{"formula": "ScY2Ge2", "sg": "P4/mbm", "xc": "DFT (PBEsol)", "atomic volume [Å3/atom]": 22.2}
{"formula": "Zr2CoGe", "sg": "P21/m", "xc": "r2SCAN meta-GGA", "heat of formation [eV per atom]": -0.60}
{"formula": "(100) Ni2Pt3Co surface", "sg": "C2/m", "case": "film thickness 6.5 Å", "xc": "DFT (PBEsol)", "net spin moment [μ_B/atom]": 0.79}
{"formula": "(001) layered perovskite RuSr2O4 surface", "sg": "I4/mmm", "case": "film thickness 12.7 Å", "xc": "DFT-LDA", "density of electronic states g(E) within roughly 0.2 eV on either side of the Fermi level [states/eV per atom]": 0.473}
{"formula": "Ni4Ti3As4", "sg": "I-42m", "case": "neutral vacancy on the Ti sublattice (V(Ti)) (site 2 of 2), 33-atom host supercell, chemical potentials taken from the elemental phases", "xc": "HSE06 hybrid DFT", "remark": "doubtful: it includes the strain energy of another functional's geometry", "ΔEf [eV]": 4.33}
{"formula": "NiCo2PdGe2", "sg": "P3m1", "xc": "DFT (PBEsol)", "density of electronic states g(E) within roughly 0.2 eV on either side of the Fermi level [states/eV per atom]": 0.710, "spin polarisation near the Fermi level [%]": -18.33, "Voigt–Reuss–Hill shear modulus [GPa]": 62.92, "Young's modulus (Voigt–Reuss–Hill average) [GPa]": 171.2, "elastic constant C11 [GPa]": 326.0, "elastic constant C12 [GPa]": 206.2}
{"formula": "SrCaBi6", "sg": "P4/mmm", "case": "Y substituting for Sr, 1 in 4", "xc": "r2SCAN meta-GGA", "lattice parameter along the a axis [Å]": 4.955, "c [Å]": 10.20, "doped-site bond distance d_avg, averaged over the 12 nearest neighbours [Å]": 3.478, "ΔV_atom/V_atom [%]": -0.586}
{"formula": "HfSnO4", "sg": "P-421m", "case": "neutral Sn-on-Hf antisite, 24-atom cell, from the pure elements", "xc": "SCAN", "remark": "doubtful: it includes the strain energy of another functional's geometry", "ΔEf [eV]": 5.70}
{"formula": "Ga7P3As4", "sg": "R3", "case": "Te substituting for As (site 2 of 2), 1 in 8", "xc": "r2SCAN meta-GGA", "remark": "doubtful", "substitutional energy [eV]": 1.44}
{"formula": "rutile PbO2", "case": "Cu substituting for Pb (Cu(Pb)), site fraction 1/8", "xc": "DFT (PBEsol)", "substitutional energy [eV]": 3.40}
{"formula": "(100) Ni5Pt2Co2 surface", "sg": "C2/m", "case": "film thickness 10.2 Å", "xc": "HISS", "net spin moment [μ_B/atom]": 1.12}
{"formula": "TaLi7O6", "sg": "R3", "case": "Ir substituting for Ta (Ir(Ta)), site fraction 1/4", "xc": "r2SCAN meta-GGA", "lattice parameter along the a axis [Å]": 5.514, "c [Å]": 14.50, "doped-site bond distance d_avg, averaged over the 6 nearest neighbours [Å]": 1.997, "ΔV_atom/V_atom [%]": -0.574}
{"formula": "Ba4Mg3", "sg": "I4/mmm", "case": "(101) surface, 4.2 Å film", "xc": "DFT-LDA", "remark": "doubtful: it includes the strain energy of another functional's geometry", "surface formation energy [J/m2]": 0.70}
{"formula": "NiPd2Pt2Fe4", "sg": "C2/m", "xc": "HSE06 hybrid DFT", "density of electronic states g(E) within roughly 0.2 eV on either side of the Fermi level [states/eV per atom]": 0.324, "spin polarisation near the Fermi level [%]": -36.46, "largest atomic spin magnetic moment [μ_B]": 3.430}
{"formula": "(100) ScSrP surface", "sg": "P4/nmm", "case": "film thickness 22.9 Å", "xc": "r²SCAN+SOC", "surface formation energy [J/m2]": 0.85}
{"formula": "(010) Sn2Au2Sr surface", "sg": "P21/m", "case": "film thickness 9.2 Å", "xc": "HSE06 hybrid DFT", "work function [eV]": 3.91}